First-principles data

Compound	Symmetry	System	Functional	Remark	Result
ZrSSe	P63mc	neutral Zr interstitial, 24-atom cell	PBE+D3(BJ)	doubtful	mean density of states in a window of roughly ±0.4 eV centred on E_F 0.487 states/eV per atom
TaSiC2	P63mc	neutral Si-on-C antisite (next to 3 Si and 1 Ta), 32-atom cell	revPBE	-	mean density of states in a window of roughly ±0.4 eV centred on E_F 0.320 states/eV per atom
Be12Pt	I4/mmm	neutral C interstitial, 52-atom cell	PW91	-	mean density of states in a window of roughly ±0.4 eV centred on E_F 0.167 states/eV per atom
NbSSe	-	Ta-on-Nb substitution in a sheet, +1% in-plane biaxial strain, 25% Ta doping	GFN1-xTB (tight binding)	-	mean density of states in a window of roughly ±0.4 eV centred on E_F 0.922 states/eV per atom
WTiN₂	P6̄m2, #187	C-on-N substitution, dopant: C, 12.5%	PBEsol	-	mean density of states in a window of roughly ±0.4 eV centred on E_F 0.300 states/eV per atom
Ge₅As₃	Pm3̄m, #221	neutral As-on-Ge antisite defect (next to 6 Ge), 32-atom simulation cell	TPSS	-	mean density of states in a window of roughly ±0.4 eV centred on E_F 0.427 states/eV per atom
Si₃GeSn₂	Imm2, #44	-	PBE	-	mean density of states in a window of roughly ±0.4 eV centred on E_F 0.132 states/eV per atom
TiZr₂HfN₄	P2/m, #10	S-on-N substitution (next to 2 Hf, 1 Ti and 3 Zr), dopant: S, 12.5%	r2SCAN	-	mean density of states in a window of roughly ±0.4 eV centred on E_F 0.322 states/eV per atom
Sn₃HfTe₄S₄	-	ultrathin sheet	LDA	-	mean density of states in a window of roughly ±0.4 eV centred on E_F 0.225 states/eV per atom
lutetium nickel borocarbide (LuNi₂B₂C)	I4/mmm, #139	-	optB86b-vdW	doubtful: the average over energy may be far from the value at the Fermi level itself, and can even change the other way	mean density of states in a window of roughly ±0.4 eV centred on E_F 0.406 states/eV per atom
SnGeSi	P3m1, #156	Bi-on-Ge substitution (next to 1 Ge and 3 Sn), 1-in-8 replacement	PBE+D3(BJ)	doubtful	mean density of states in a window of roughly ±0.4 eV centred on E_F 0.156 states/eV per atom
ordered InP₀.₅Sb₀.₅	P3m1, #156	Si-on-Sb substitution, +0.5% (0001) epitaxial strain, dopant fraction 1/9	RPBE	-	mean density of states in a window of roughly ±0.4 eV centred on E_F 0.109 states/eV per atom
SnSi₂Ge₃	P3m1, #156	neutral Ge-on-Si antisite defect (site 1 of 2), 24-atom simulation cell	optB88-vdW	-	mean density of states in a window of roughly ±0.4 eV centred on E_F 0.084 states/eV per atom
SnCdCu₂O₄	P312, #149	neutral Cu vacancy, 24-atom simulation cell	PBEsol	doubtful	mean density of states in a window of roughly ±0.4 eV centred on E_F 0.305 states/eV per atom
NbW2S6	-	neutral S vacancy (next to 1 Nb and 2 W) in a sheet, 27-atom cell	PBEsol	-	mean density of states in a window of roughly ±0.4 eV centred on E_F 0.417 states/eV per atom
CuCo₂	P3̄m1, #164	-	PBE	-	mean density of states in a window of roughly ±0.4 eV centred on E_F 0.814 states/eV per atom; spin polarisation near the Fermi level -55.80 %; largest local spin magnetic moment μ_spin 1.581 μ_B
SnPtSe4	P-3m1	Al substituting for Sn, 1 in 4	PBE+D3(BJ)	-	mean density of states in a window of roughly ±0.4 eV centred on E_F 0.194 states/eV per atom
GaHf₂Sb₃	P4̄m2, #115	neutral Hf vacancy, 24-atom simulation cell	PBE	-	mean density of states in a window of roughly ±0.4 eV centred on E_F 0.430 states/eV per atom
Co₂Mo₂TiSi₃	Cmcm, #63	-	r2SCAN	-	mean density of states in a window of roughly ±0.4 eV centred on E_F 0.429 states/eV per atom
Ti₃Hf₂CN₄	R3m, #160	B-on-N substitution (site 3 of 4), dopant: B, 8.33%	PBE	-	mean density of states in a window of roughly ±0.4 eV centred on E_F 0.324 states/eV per atom
AlNaSi	P4/nmm, #129	neutral interstitial H, 24-atom simulation cell	r2SCAN	doubtful: the average over energy may be far from the value at the Fermi level itself, and can even change the other way	mean density of states in a window of roughly ±0.4 eV centred on E_F 0.139 states/eV per atom
SnCd₃S₄	Cmmm, #65	As-on-S substitution (next to 4 Cd and 2 Sn), dopant: As, 6.25%	PBEsol	doubtful: the average over energy may be far from the value at the Fermi level itself, and can even change the other way	mean density of states in a window of roughly ±0.4 eV centred on E_F 0.157 states/eV per atom
rutile ruthenium dioxide	-	neutral interstitial H, 24-atom simulation cell	PBEsol	-	mean density of states in a window of roughly ±0.4 eV centred on E_F 0.599 states/eV per atom
Si₂CGe	R3m, #160	neutral C vacancy (site 1 of 2), 32-atom simulation cell	LDA	doubtful: the average over energy may be far from the value at the Fermi level itself, and can even change the other way	mean density of states in a window of roughly ±0.4 eV centred on E_F 0.156 states/eV per atom